Computed values

VLuS$_{4}$ (space group No. 15); BEEF-vdW; DOS within ~0.4 eV of E$_{F}$ 0.305 states/eV per atom
AgAu (space group No. 51); DFT (PBEsol); DOS within ~0.4 eV of E$_{F}$ 0.277 states/eV per atom
Au$_{5}$V (space group No. 10), +0.75% biaxial strain in the (001) plane; DFT (PBEsol); DOS within ~0.4 eV of E$_{F}$ 0.696 states/eV per atom; highest zone-center phonon frequency of the computed cell 193.1 1/cm; largest local spin magnetic moment μ$_{spin}$ 2.331 Bohr magnetons; strain energy 0.701 meV atom⁻¹; avg. in-plane stress (+ = tension) 0.813 GPa
Nb$_{7}$TaHf (space group No. 8); HSE06 hybrid DFT; DOS within ~0.4 eV of E$_{F}$ 1.103 states/eV per atom; enthalpy of mixing ΔH$_{mix}$ from the C2/m end members Ta$_{2}$Nb$_{7}$ and Hf$_{2}$Nb$_{7}$ 8.172 meV atom⁻¹
Al$_{2}$LuY (space group No. 123); r2SCAN meta-GGA; DOS within ~0.4 eV of E$_{F}$ 0.397 states/eV per atom; highest zone-center phonon frequency of the computed cell 298.9 1/cm; enthalpy of mixing ΔH$_{mix}$ from the Pm$\bar{3}$m end members YAl and LuAl 9.316 meV atom⁻¹
Sn$_{3}$VS$_{5}$Se$_{3}$ (space group No. 6); rVV10; DOS within ~0.4 eV of E$_{F}$ 0.314 states/eV per atom; electron spin polarization in an energy window around E$_{F}$ 35.02 %; isotropic shear modulus μ (Hill approximation) 15.82 GPa; Hill Young's modulus E$_{H}$ 40.48 GPa; largest local spin magnetic moment μ$_{spin}$ 0.641 Bohr magnetons; ν$_{VRH}$ 0.279
CuAgGaAlO4 (space group I-4); GAM; DOS within ~0.4 eV of E$_{F}$ 0.611 states/eV per atom
Zn$_{2}$Au$_{2}$Sr (space group No. 69); BLYP; DOS within ~0.4 eV of E$_{F}$ 0.425 states/eV per atom
ordered Ba$_{0.25}$Ca$_{0.75}$ZnGe (space group No. 12), -0.8% uniaxial strain along [001]; r2SCAN meta-GGA; DOS within ~0.4 eV of E$_{F}$ 0.197 states/eV per atom; strain energy 0.607 meV atom⁻¹; σ (uniaxial, tension positive) -1.045 GPa
CuCaO$_{2}$ (space group No. 65); r2SCAN+rVV10; DOS within ~0.4 eV of E$_{F}$ 0.176 states/eV per atom
BiCuAg (space group No. 216); HSE06 hybrid DFT; DOS within ~0.4 eV of E$_{F}$ 0.324 states/eV per atom; highest zone-center phonon frequency of the computed cell 158.8 1/cm
Pt$_{3}$YP (space group No. 99); r2SCAN+SOC; DOS within ~0.4 eV of E$_{F}$ 0.458 states/eV per atom
Be$_{3}$Ca (space group No. 194); DFT-LDA; DOS within ~0.4 eV of E$_{F}$ 0.453 states/eV per atom
ordered Ba$_{0.5}$Sr$_{0.5}$Au$_{2}$AgZn$_{2}$ (space group No. 12), at 6 GPa; HSE06 hybrid DFT; DOS within ~0.4 eV of E$_{F}$ 0.288 states/eV per atom
Zr4ZnGa (space group I422); DFT-LDA; DOS within ~0.4 eV of E$_{F}$ 0.893 states/eV per atom
GaNiCu$_{3}$Zr (space group No. 160); HSE06 hybrid DFT; DOS within ~0.4 eV of E$_{F}$ 0.235 states/eV per atom; highest zone-center phonon frequency of the computed cell 347.3 1/cm